Crystal	Space group	System	Theory	Remark	Result	experimental value
ZrTiN2	P3m1	neutral N interstitial, 36-atom cell, from the pure elements	rSCAN	doubtful: it includes the strain energy of another functional's geometry	formation energy 2.94 eV	-
Co4GeSi3	R3	Fe substituting for Co (next to 6 Co, 1 Ge and 6 Si), 1 in 16	SevenNet-l3i5 (machine-learned potential)	-	substitution energy 0.29 eV	-
InAl2Sc9N12	No. 12	-	PET-OMat-S+D3(BJ) (machine-learned potential)	-	volume 10.9 Å³/atom	-
B6P4SbAs	C222	-	GFN1-xTB (tight binding)	-	hole mass (harmonic mean over directions) 0.222 m_e; shear modulus (Hill average) 121.7 GPa; Young's modulus (Hill average) 288.5 GPa; highest zone-centre vibration of the computed cell 760.8 cm⁻¹; Poisson's ratio (Hill average) 0.185; Vickers hardness (empirical estimate) 18.38 GPa	-
In4AlGaSe6	-	sheet	PET-MAD-S 1.6 (machine-learned potential)	-	energy of mixing from In2GaSe3 and In2AlSe3 as such sheets 0.823 meV/atom	-
NiCoSi2	No. 31	(100) slab, slab thickness = 9.5 Å	DFT-PBE	-	mean distance to the nearest neighbour 2.248 Å; distance between the film's outermost nuclei 7.738 Å; shortest distance between two atoms 2.198 Å	-
W2NbHfO8	No. 47	-	DFT-PBE	-	density of states within about 0.4 eV of the Fermi level 0.489 states/eV per atom	-
rock salt rubidium fluoride	No. 225	(001) slab, slab thickness = 17.2 Å	DFT-PBEsol	-	surface energy 0.24 J/m2	-
CoAg	P4/nmm	(110) surface, 5.8 Å film	DFT-PBEsol	-	mean distance to the nearest neighbour 2.477 Å; distance between the film's outermost nuclei 4.109 Å; shortest distance between two atoms 2.245 Å	-
Zr2GeSiO8	I-4	La substituting for Zr (site 2 of 2), 1 in 4	DFT (LDA)	-	calculated widest gap near the Fermi level 3.966 eV; calculated gap between filled and empty levels 0.000 eV	-
InCu2LaO4	No. 12	-	DFT (r2SCAN)	-	calculated smallest direct gap 1.568 eV	-
α-tin monoxide	-	sheet, 2-layer stack	DFT (LDA)	-	cleavage energy 0.51 J/m2	-
Hf3CN2	P-3m1	(10-10) surface, 8.4 Å film	DFT-PBE	-	density of states within about 0.2 eV of the Fermi level 0.352 states/eV per atom	-
NiZnSn8	C222	-	DFT-PBE	without LO-TO splitting	highest zone-center phonon frequency 157 cm-1	-
Bi3SbSe2Te4	No. 8	manganese at the bismuth position (site 3 of 3), 1 out of 9	DFT (LDA)	doubtful	net spin moment of the cell 4 μB	-
germanium (Ge)	No. 164	neutral vacancy, 36-atom supercell, referenced to the pure elements	SevenNet-l3i5 (machine-learned potential)	-	formation energy 1.50 eV	Ge (diamond cubic, Fd-3m): vacancy formation energy = 2 eV (approximate, charged vacancies, quenching)